compound & space group & theory & remark & computed energy gap [eV] & lab value \\
\hline
CsMgSiTe3 & C2/m & HSE06 hybrid DFT & - & 2.6 & - \\
Li2CuPO4 & Pmn21, No. 31 & HSE06 hybrid DFT & - & 3.7 & - \\
Os2VAl & Fm-3m & HSE06 hybrid DFT & - & 0.0 & - \\
Mg3ZnO4 & I4/mmm & HSE06 hybrid DFT & - & 4.5 & - \\
Na4RhH4F & I4/m, No. 87 & r2SCAN meta-GGA & - & 0.4 & - \\
titanium(IV) oxide & Pbcn, No. 60 & HSE06 hybrid DFT & - & 3.5 & TiO2 (phase not stated): band gap = 3.3 eV \\
MnZn5In11AlSn6Sb24 & P1, No. 1 & r2SCAN meta-GGA & without spin-orbit coupling & 0.2 & - \\
LaTiO2N & P212121 & HSE06+D3 & - & 2.6 & - \\
ordered Sr0.5Ca0.5TiO3 & Pmc21, No. 26 & HSE06 hybrid DFT & - & 3.9 & - \\
Ca5AlSiSb & Ima2, No. 46 & r2SCAN meta-GGA & - & 0.0 & - \\
CsDyZnSe3 & Cmcm & DD-r²SCANH & 4f levels left out & 3.7 & - \\
K3TlPt2Te4 & C2, No. 5 & HSE06 hybrid DFT & - & 1.4 & - \\
LiBC & P63/mmc & evGW0 & - & 1.8 & - \\
RbY2InSe4 & P2/m, No. 10 & r²SCAN+rVV10 & - & 1.4 & - \\
Be19SiS19 & P3, No. 143 & HSE06 hybrid DFT & - & 1.2 & - \\
Bi12PdTa3O27F & P1, No. 1 & HSE06 hybrid DFT & - & 2.2 & - \\